cyclo[CH(SiI$_{3}$)CHCHCHCH](ads) → C5H5(ads) + SiI$_{3}$(ads) over Si-terminated Mo$_{3}$Si (110) by harmonic transition-state theory on rev-vdW-DF2 (remark: this method missed its lab check on barriers) => log10 of the forward rate constant in s⁻¹ (200 °C) 8.5, log10 of the forward rate constant in s⁻¹ (300 °C) 9.2, log10 of the forward rate constant in s⁻¹ (400 °C) 9.8, log10 of the backward rate constant in s⁻¹ (300 °C, per site at unit coverages) 3.6, log10 of the reaction probability per collision from the gas (300 °C) 0.0
tantalum [Im$\bar{3}$m], Mn_Ta at the (112) CTB, after in-plane rigid-body translation from the ideal configuration by RPBE on r²SCAN geometries (remark: not checked against measurements; the reference site may not be converged; this method finds another magnetic state) => segregation energy (on the site nearest the fault plane, negative if bound) 0.023 eV
electron-induced heterolytic cleavage of gas-phase AuF into the Au cation and the F anion by CCSD(T)//ωB97X-D3(BJ) (remark: not checked against measurements) => thermochemical threshold energy at 0 K 8.81 eV
silyl-transfer reaction WOCl$_{4}$ + SiH$_{4}$ → WO(SiH$_{3}$)Cl$_{3}$ + HCl in the gas phase by PBE0-D3(BJ)//ωB97X-D3(BJ) (remark: not checked against measurements) => reaction enthalpy at 298 K 61.6 kJ/mol
dissociative electron capture by gaseous Mn(CO)3 to form the Mn(CO)2⁻ anion and neutral CO by B2GP-PLYP-D3(BJ)//ωB97X-D3(BJ) (remark: not checked against measurements; spin-contaminated; a ground state's spin is unsure) => thermochemical threshold energy at 0 K 0.44 eV
bare TiN(100) slab, reaction C6H9* + H2O → hexyne + OH* at a full inhibitor layer of 3-hexyne (bound by hexyne → C6H9* + ½ H2; 2.8 per nm²), in-plane cell area 1.78 nm² by rev-vdW-DF2//r²SCAN+rVV10 (remark: r2SCAN+rVV10 missed its lab check on layers' densities and losses) => activation barrier (from the adsorbed state) 0.52 eV, transition-state energy (relative to the separated reactants) -0.47 eV, reaction energy (from the separated reactants to the adsorbed products) -1.30 eV, reaction energy (from the separated reactants to the separated products) -0.23 eV, desorption energy of the gaseous product 1.07 eV
anatase TiO2 with 1 Zr for Ti in 8 formula units, (101) film at 0% biaxial strain, space group P-42m, the ideal anatase cell's axes by PBEsol on r²SCAN+rVV10 geometries (remark: not checked against measurements) => mean Born effective charge of Ti along a 6.49 e, mean Born effective charge of Ti along b 6.49 e, mean Born effective charge of Ti along c 5.56 e, mean Born effective charge of Zr along a 5.91 e, mean Born effective charge of Zr along b 5.91 e, mean Born effective charge of Zr along c 5.82 e
HfO$_{2}$ (tetragonal, P42/nmc) with [Al] = 12.5% of cation sites, compensating [V_O] = 3.12% of O sites and the dopants filling consecutive cation planes normal to the FE-phase b axis one by one, no external stress, supercell composition Hf$_{28}$Al$_{4}$O$_{62}$ by r²SCAN+rVV10 (remark: the tetragonal cell is distorted, and is tetragonal only on average) => density 9.820 g/cm³, effective polar phonon frequency 231 cm-1
β-silicon nitride, Ti incorporated on the Si sublattice (TiSi), charge -1, spin 1/2, about Cs symmetry, nucleus: Si with 4 N at 1.67 to 1.76 Å, 2.97 Å from the atom with the most spin by HSE (remark: the isotropic part lacks core polarization) => principal ²⁹Si hyperfine value (smallest in size) -25.9 MHz, principal ²⁹Si hyperfine value (middle in size) -26.6 MHz, principal ²⁹Si hyperfine value (largest in size) -29.2 MHz
monoclinic hafnium oxide, F–N defect pair (FO–NO), charge +1, spin 1/2, on the O site with 3 Hf at a mean 2.08 Å and the O site with 3 Hf at a mean 2.08 Å, about C1 symmetry, nucleus: O with 3 Hf at 2.04 to 2.14 Å, 2.87 Å from the atom with the most spin by HSE (remark: this charge is never the stable one) => principal ¹⁷O hyperfine value (smallest in size) -2.61 MHz, principal ¹⁷O hyperfine value (middle in size) -2.89 MHz, principal ¹⁷O hyperfine value (largest in size) -16.7 MHz, core-polarization part of the isotropic ¹⁷O hyperfine coupling 3.72 MHz
layered hexagonal (held flat) AlN with In on 16.7% of the cation sites, with the dopants filling adjacent basal planes in turn, stress-free, Al40In8N48 cell by r²SCAN (remark: not checked against measurements) => lattice constant a 3.376 Å, lattice constant c 4.336 Å
the gas-phase dissociative ionization e⁻ + GaCl(NH2)2 → GaCl(NH2)⁺ + NH2 + 2 e⁻ by B2GP-PLYP-D3(BJ)//ωB97X-D3(BJ) (remark: not checked against measurements) => thermochemical threshold energy at 0 K 11.18 eV